DFT results

Crystal	Symmetry	System	Theory	Result
Li3Ga3NbO8	R-3m	-	PBE	ΔHf -2.0 eV atom⁻¹
Ba2CaTi3O9	P4/mmm	(001) plane strained biaxially by +1.5%	vdW-DF-C09	computed band gap 1.7 eV